MnAl2O4 spinel (Fd-3m), neutral Mn vacancy, 28-atom cell, from the pure elements by r²SCAN => defect formation energy 5.42 eV
GaAlNAs (P3m1), neutral gallium antisite on the aluminum site, 36-atom cell, μi = μi(pure element) by r²SCAN+D3(BJ) (remark: doubtful: it includes the strain energy of another functional's geometry) => defect formation energy 0.73 eV
TiTaCN (R3m), neutral vacancy on the nitrogen sublattice, 28-atom cell, μi = μi(pure element) by r²SCAN => defect formation energy 2.36 eV
Si2CGe (Pm), neutral vacancy on the carbon sublattice (site 1 of 3), 24-atom cell, μi = μi(pure element) by GGA-PBEsol (remark: doubtful) => defect formation energy 0.66 eV